DFT results

At the r²SCAN+U+rVV10 level, Co2Sb2O5 (space group Pbam) shows an enthalpy of formation of -1.31 eV per atom. At the r²SCAN level, B5O3N3 (space group Ama2) shows an enthalpy of formation of -1.88 eV per atom. According to r²SCAN+rVV10, CaMg3Zn2Bi4 (space group C2/m) has an enthalpy of formation of -0.33 eV per atom. According to r²SCAN+rVV10, CdAt2 (space group P4_2/nmc) has an enthalpy of formation of -0.50 eV per atom. According to r²SCAN, Mn4BeGaB4 (space group Pmmm) has an enthalpy of formation of -0.30 eV per atom. According to r²SCAN, BaSiBi2 (space group P2_1) has an enthalpy of formation of -0.53 eV per atom. At the r²SCAN+rVV10 level, NaGaSn7 (space group P3m1) shows an enthalpy of formation of -0.07 eV per atom. At the r²SCANh level, Na2MgS2 (space group Ibam) shows an enthalpy of formation of -1.44 eV per atom.